rev-vdW-DF2 on r2SCAN+rVV10 geometries gives one H2 molecule in hydrogenated amorphous silicon nitride (a-SiN:H, 20 at.% H, Si$_{44}$N$_{62}$H$_{26}$ supercell) (passing through one cell's bottleneck ring (10 Si, 10 N), centered 1.52 Å from the nearest glass atom before insertion, nearest contact H···H = 1.73 Å) (remark: not checked against measurements; the glass is a bond-switching model) an E$_{a}$ for permeation (highest transition state on the easiest route through the glass vs. the free gas) of 0.67 eV and an overall diffusion barrier along the optimal minimum-energy path (MEP) through the glass, referenced to the lowest-energy site of 0.72 eV. DFT (r2SCAN) gives interstitial He at the I1 stacking fault on (0001) in ZnO (P63mc) (charge 0) a net atomic charge of He from Bader analysis, lowest-energy site in the fault of -0.05 e, a nearest-neighbour distance of He at the lowest-energy site in the fault of 2.049 Å, a QTAIM charge of He at a site remote from the fault of -0.05 e, a shortest bond length of He in the bulk-like region away from the fault of 2.144 Å and a relaxation volume Ω$_{rel}$ in the bulk-like region distant from the fault of 3.1 Å³. DD-PBE0 on r2SCAN geometries gives an extra Ru atom in amorphous silicon oxycarbide with 9% C and no H (charge +1, Fermi level at mid-gap, mean over cells' lowest sites) (remark: not checked against measurements; the glass is a bond-switching model; this method may prefer other sites) a solution energy relative to an isolated Ru atom of -1.28 eV. r2SCAN-D4//ωB97X-D3(BJ) gives the metathesis reaction WF$_{6}$ + AlH$_{3}$ → WHF$_{5}$ + AlH$_{2}$F in the gas phase (remark: not checked against measurements) an enthalpy of the singlet transition state for step 1 of 2 relative to the separated reactants at 298 K of -5.2 kJ mol⁻¹. PBEsol ΔSCF on r2SCAN+rVV10 geometries gives a Cl atom (bonded to Ta; Cl-Ta 2.34 Å) of intact adsorbed TaCl5 on p(2×2)-O/Ir(111) (0.25 ML, fcc hollow) (θ = 0.98 nm⁻²) (remark: its lab check passed, but had no case like this; at best metastable, as a reacted form is lower; a bond of the surface opens) a Cl 2p3/2 core-electron binding energy (CEBE) from E$_{F}$ on a scale anchored to one measured line of 197.59 eV. DFT (r2SCAN) gives Rh$_{5}$Ge$_{3}$ (#55) (r2SCAN cell and atomic positions, with b > a > c) a Sharvin conductance per unit area through the (111) plane of 0.412 ×10¹⁵ S/m². PBEsol + Boltzmann transport with electron-phonon scattering predicts that rock-salt ZrC (remark: the same calculation in r2SCAN missed its lab check) has an intrinsic (phonon-limited) resistivity ρ at 295 K of 15.7 μΩ-cm and an EMFP at 295 K (ρλ product / phonon-limited resistivity) of 19.3 nm. PBE0-D3(BJ)/SMD//B3LYP-D4 gives peracetic acid oxidation of the Ge–Ge bond of the Ge model cluster Ge(OH)$_{3}$–GeH$_{3}$ in water (stepwise oxidation mechanism, 3 additional explicit waters, etchant concentration 1 mol/L) (remark: this method missed its lab check; ωB97M-V's barriers for Ge and SiGe are far above those from measured etch rates) a largest free energy barrier at 25 °C measured from the reactants or any preceding minimum of 99.2 kJ mol⁻¹ and a common logarithm of the transition-state theory (TST) rate per bond per second in 1 molar etchant at 25 °C of -4.6. HSE06 on r2SCAN geometries gives a Ga atom (bonded to 4 O; 2.42 Å from the defect) (the lower in coupling of 2 such) at interstitial H (charge -1; as a hydroxyl; nearest metals Ga at 2.4 Å, Ga at 2.4 Å, Ga at 2.4 Å, Ga at 2.5 Å and Ga at 2.8 Å) in amorphous oxide with a metal composition of In:Ga:Zn = 1:4:1 (remark: such values missed their lab check; a learned potential made the glass; it may ionize in a larger cell; metals trap two of the electrons, and in HSE06 such forms are almost never as stable as charge +1) a ⁷¹Ga C_Q of -19.0 MHz. HSE06-D3(BJ)//r2SCAN+rVV10 gives the etch step (*O)(*Si)(*SiH)SiF + HF(g) → (*O)(*Si)SiF2 + *SiH2 (HF breaking the Si-Si dimer bond; O inserted in one of its back bonds) on Si(100)-(2×1) surface with every surface dimer terminated by one H per atom (cell area 1.18 nm²) (remark: not checked against measurements) a ΔE$_{ads}$ before reaction (negative if bound) of -0.31 eV and an energy change from the separated reactants to the product of -1.73 eV. hybrid DFT (HSE06) gives Mo$_{i}$ in B$_{4}$C (#8) (remark: a lower state may be missing; a charge may not be stable; this method missed its lab check on levels) a zero-phonon line (ZPL) for electron capture at q = +1 of 2.36 eV, a lattice relaxation energy for electron capture by the +1 charge state of 0.15 eV, an average phonon energy ⟨ħω⟩ for electron trapping at a defect of charge +1 of 91 meV, a S (Huang–Rhys, lower bound) for e⁻ capture at q = +1 of 1.6, a classical activation energy for non-radiative electron capture by a centre of charge +1 of 8.45 eV and an emission maximum assuming radiative electron capture by a center of charge +1 of 2.22 eV. HSE06 on r2SCAN geometries gives an O atom (bonded to 1 In, 1 Ga and 1 Zn; 3.46 Å from the defect) at an O vacancy holding two H (charge 0; as two H on metals; the missing O was bonded to 2 In and 1 Ga; nearest metals Ga at 1.9 Å, In at 2.0 Å, In at 2.5 Å, Zn at 3.1 Å and Ga at 3.4 Å) in amorphous InGaZnO4 (cooled at 3 K/ps) (remark: such values missed their lab check; a learned potential made the glass) a ¹⁷O quadrupole coupling constant (C_Q) of 3.63 MHz. PBE0-D3(BJ)//ωB97X-D3(BJ) predicts that the bimolecular gas-phase addition step CH$_{3}$OH + WOF$_{4}$ → W(CH$_{3}$O)(OH)F$_{4}$ (remark: not checked against measurements) has a Δ$_{r}$H(298 K) of -55.7 kJ mol⁻¹. LAK on r2SCAN geometries predicts that the mixed-type threading dislocation with Burgers vector a+c in InN (#186) (Burgers vector 1/3⟨11-23⟩, line along [0001], glide plane (1-100), core structure: 5/7 ring, dipole array with cores 21 Å apart) (remark: the same calculation in HSE06 missed its lab check; the cell has little or no gap, so it may not be converged; bands overlap or are partly filled) has a highest occupied electronic state referenced to the bulk valence band edge (bulk E$_{g}$ = 0.23 eV) of 0.50 eV and an E$_{LUMO}$ − E$_{VBM}$(bulk) (bulk E$_{g}$ = 0.23 eV) of 0.48 eV. r2SCAN on r2SCAN+rVV10 geometries predicts that an O atom (in C2H7OSi; bonded to H and Si, and to Al of the surface) of reacted SiMe3(OH) (split into C2H7OSi (on Al and O) and CH3 (on Al)) on bare α-Al2O3(0001) (coverage 0.73 per nm²) (remark: other products may be lower) has an O Bader charge (ground state) of -1.49 e, a Bader charge on O in the core-hole state, including the charge of the hole of -0.90 e and an extra electrons in the adsorbate's Bader volumes with the core hole relative to the ground state (overestimate of charge transfer) of 0.14. RPBE ΔSCF on r2SCAN+rVV10 geometries gives a surface Ru atom (bonded to 6 Al and 4 Ru, and to Br of the adsorbate; 0.1 Å above the adsorbate-free surface's top heavy atom; one of 5 alike) beside reacted TiBr4 (split into Br3Ti (on Al and Ru) and Br (on Ru)) on clean RuAl(110) (θ = 1.00 nm⁻²) (remark: its lab check passed, but had no case like this; its calibration, in a metal, may not carry over; other products may be lower) a Ru 3d5/2 core-electron binding energy (CEBE) from E$_{F}$ on a scale anchored to one measured line of 278.74 eV. DFT (PBEsol) gives an O vacancy in an m-HfO$_{2}$(010) stack contacted on both sides by W(110) electrodes (site coordinated to 1 Hf and 2 W, 1.7 Å from the electrode's surface plane at interface 1, 9.4×10¹³ cm⁻²) (remark: one site in one model; not checked against measurements) an E^f at E$_{F}$ of the metal electrode, vs. O$_{2}$ molecules of 4.48 eV, an O scavenging energy with the electrode interior taking up this site's O interstitially (negative = energy gain) of 4.54 eV and a reaction energy for moving this site's oxygen atom to the nearer interface (negative = exothermic) of -0.40 eV. r2SCAN molecular dynamics predicts that one impact of a neutral 8 eV He atom on clean (100) surface of tungsten (normal incidence, impact parameters 1.41 and 1.74 Å to two top-layer W atoms, slab at 0 K, depth measured from the topmost host atom, positive inward) (remark: the total energy wasn't well conserved; one trajectory, not a mean) has an increase in potential energy at t = 90.6 fs of 0.44 eV. DFT (r2SCAN) gives an O atom (bonded to 1 In and 3 Zn; 2.66 Å from the defect) at an O vacancy holding one H (charge -1; as H on metal; the missing O was bonded to 1 In and 3 Zn; nearest metals Zn at 1.5 Å, Zn at 1.7 Å, Zn at 1.8 Å, Zn at 2.6 Å and Zn at 2.9 Å) in amorphous InZnO_x (In/Zn = 1/3) (remark: not checked against measurements; a learned potential made the glass; metals trap two of the electrons, and in HSE06 such forms are almost never as stable as charge +1; without the cell's charged background, about 0.2 eV higher per unit of positive charge; with the core hole its sign may differ) an initial-state O 1s binding energy relative to the average for oxygen in the defect-free film of 0.01 eV and an initial-state chemical shift of the O 1s XPS binding energy from the same atom's defect-free value of -0.22 eV. r2SCAN+rVV10 gives tetragonal (P42/nmc) HfO$_{2}$ co-doped with 6.25 at.% La and 6.25 at.% Ta (cation basis) (σ = 0, single SQS configuration, Hf$_{28}$La$_{2}$Ta$_{2}$O$_{64}$) (remark: this method missed its lab check; the tetragonal cell is distorted, and is tetragonal only on average) a mean strain-clamped static permittivity, electronic plus ionic of 34.8, an ε$_{min}$^S (static, smallest principal value) of 20.5, a second-largest principal static permittivity at constant strain of 39.2 and a largest principal low-frequency dielectric constant, clamped (fixed strain) of 44.7. DFT (r2SCAN) gives a C vacancy near the interface of SiO2 on 4H-SiC(1-100) (5.6 Å inside the 4H-SiC as measured from interface 1, site with 4 bonds to Si) (remark: one site in one model; a metastable level in HSE06; the same calculation in HSE06 missed its lab check) a Fermi level above the 4H-SiC VBM at which charge states 0 and -1 have equal formation energy of 2.20 eV. harmonic transition-state theory on RPBE//rev-vdW-DF2 predicts that the reaction Cu(C2H4)* → Cu* + C2H4* on Cu(111) has a log10 of the forward rate constant in s⁻¹ at 200 °C of 3.5, a log10 of the forward rate constant in s⁻¹ at 300 °C of 5.2, a log10 of the forward rate constant in s⁻¹ at 400 °C of 6.3 and a log10 k$_{b}$ (s⁻¹ per site, unit coverages) at 300 °C of 13.1. ωB97M-V//ωB97X-D3(BJ) predicts that the gas-phase dissociation AlMe3(OH2)⁺ → AlMe3 + H2O⁺ (remark: not checked against measurements) has an energy of dissociation at 0 K of 5.08 eV. PBE0-D3(BJ)//ωB97X-D3(BJ) predicts that the formation of the Nb(SH)$_{3}$⁺/SH⁻ ion pair in electron collisions with free Nb(SH)$_{4}$ molecules (remark: not checked against measurements) has a 0 K thermochemical limit for the reaction of 8.66 eV. PBEsol ΔSCF on r2SCAN geometries predicts that N$_{O}$ in m-ZrO$_{2}$ (charge -1, on the O site with 4 Zr at 2.15 to 2.27 Å, atom: Zr with 6 O at 2.07 to 2.28 Å and 1 N at 2.13 Å, 2.1 Å from the defect) (remark: such values missed their lab check, which had only other elements) has a change in zirconium 3d binding energy from its perfect-crystal value of -0.60 eV. DFT (r2SCAN) predicts that an In atom (bonded to 5 O; 3.90 Å from the defect) at interstitial H (charge -1; as H on metal; nearest metals In at 1.8 Å, Ga at 1.9 Å, In at 2.8 Å, In at 3.0 Å and In at 3.2 Å) in amorphous oxide with a metal composition of In:Ga:Zn = 3:1:1 (remark: not checked against measurements; a learned potential made the glass; usually not the lowest form at this charge; without the cell's charged background, about 0.2 eV higher per unit of positive charge; with the core hole its sign may differ) has an initial-state In 1s binding energy relative to the average for indium in the defect-free film of 0.20 eV and an initial-state chemical shift of the In 1s XPS binding energy from the same atom's defect-free value of -0.24 eV. ωB97M-V/SMD//B3LYP-D4 predicts that the first transition state in the aqueous cleavage of the Si-O bond of Si(OH)2F-OSi(OH)3 (a cluster model of SiO2) by water (helped by H2PO4⁻) (3 further explicit waters, etchant at 1 mol/L, associative path; at this point: Si-O forms) has a WBI of the Si–O bond to the leaving group of 0.70, an IAO charge on the central Si atom of 1.96 e, a leaving-oxygen IAO charge of -1.02 e and a Wiberg index for the partially formed Si-O bond of 0.24. CCSD(T)//ωB97X-D3(BJ) predicts that the gas-phase reaction SiCl(CH$_{3}$)$_{3}$ + CH$_{3}$OH → SiCl(CH$_{3}$)$_{2}$(OCH$_{3}$) + CH$_{4}$ has a Δ$_{r}$H(298 K) of -112.8 kJ mol⁻¹. B3LYP-D4/C-PCM gives transition state 2 for aqueous-phase rupture of the Si–O bond by H₂O with H$_{3}$PO$_{4}$ assistance in a Si(OH)$_{2}$F-OSiH$_{3}$ cluster representing SiO$_{2}$ (3 further explicit waters, etchant at 1 mol/L, associative path; at this point: H transfer) a Si–O distance to the leaving group of 1.761 Å and an unsigned wavenumber of the imaginary mode of 568 cm⁻¹. scalar-relativistic r2SCAN predicts that the V + Sr system (two neutral atoms in free space) (collision treated classically, repulsive wall only, lowest state found, as a function of relative translational energy) (remark: not checked against measurements) has a σ$_{MT}$(E = 100 eV) of 4.02 Å², a σ$_{MT}$(E = 300 eV) of 2.46 Å², a σ$_{MT}$(E = 1000 eV) of 1.30 Å² and a σ$_{MT}$(E = 3000 eV) of 0.638 Å². PBEsol ΔSCF on r2SCAN+rVV10 geometries predicts that a surface O atom (bonded to 2 Hf, and to B of the adsorbate; level with the adsorbate-free surface's top heavy atom) beside intact adsorbed BCl3 on HfO$_{2}$(-111) (monoclinic, clean surface) (θ = 0.76 nm⁻²) (remark: its lab check passed, but had no case like this) has an O 1s BE (vs. E$_{vac}$ of the adsorbate-free surface, one-point calibration to experiment) of 536.41 eV and an E$_{B}$(O 1s) − E$_{B}$(substrate O 1s) of 0.76 eV. r2SCAN-D4//ωB97X-D3(BJ) predicts that dissociative electron capture by CF$_{2}$=CH in the gas phase to give CF$_{2}$C⁻ and atomic hydrogen (parent molecule: 2,2-difluorovinyl radical) (remark: not checked against measurements) has a 0 K thermochemical limit for the reaction of 2.14 eV.